Simulation summary

P6₃/mmc RhTe(10-10) on a Pbam PbZrO₃(001) substrate | r2SCAN+rVV10 (remark: this method failed a lab check: work of separation) | work of separation: 0.41 J/m²
I4/mmm CaO₂(001) on an Immm Na₂PtO₂(001) substrate | r2SCAN+rVV10 | work of separation: 0.87 J/m² | shortest distance across: 2.26 Å | interface dipole: 1.18 eV